First-principles data

N2/Ru(0001) with 1.3 preadsorbed C6H5C2H5 per nm² (1.59 nm² cell, PhEt: ethylbenzene) was studied in RPBE//rev-vdW-DF2 (remark: the same calculation in rev-vdW-DF2 missed its lab check on clean surfaces; the clean surface's cell may differ in width), where its change in E_ads with respect to the pristine surface (positive = less strongly bound) equals 0.05 eV.
Within rev-vdW-DF2, MoO2Br2 adsorbed on Mo(321) precovered with 10.8 H per nm² (1.11 nm² cell) (remark: this method missed its lab check on clean surfaces; it may split as it lands; a ligand has nearly left the adsorbed molecule; an adsorbed state may be short-lived) is found to have a change in E_ads with respect to the pristine surface (positive = less strongly bound) of 1.45 eV.
Within optB88-vdW//rev-vdW-DF2, Rh(cyclo[CCHCHCHCH])(CO)2 adsorbed on Rh(111) precovered with 5.7 CO per nm² (1.57 nm² cell) (remark: the same calculation in rev-vdW-DF2 missed its lab check on clean surfaces; a ligand is bound by another atom than usual) is found to have a change in E_ads with respect to the pristine surface (positive = less strongly bound) of 0.09 eV.